Q: What does PET-OMat-S (machine-learned potential) give for TaNI (P3m1) (remark: doubtful: it includes the strain energy of another functional's geometry)?
A: The enthalpy of formation is -0.32 eV/atom.

Task: estimate the r2SCAN result for the (11-20) surface of SnGeSSe (R3m) (6.0 Å film).
Answer: calculated E_g^dir 1.439 eV